First-principles data

Magnéli phase Ti7O13; r²SCAN+U; net magnetic moment μ: 0.05 μB/atom
Ce4B2N5 in C2/m; DFT-r2SCAN; net magnetic moment μ: 0.00 μB/atom